Calculated properties

compound; symmetry; method; remark; ΔHf [eV per atom]
Sc₄Hf₃Zr₃Co₄ intermetallic; P1̄; DFT-PBEsol; -; -0.24
lanthanum cobalt nitride (La₆Co₂N); C2/m; DFT (r2SCAN); doubtful: it includes the strain energy of another functional's geometry; -0.33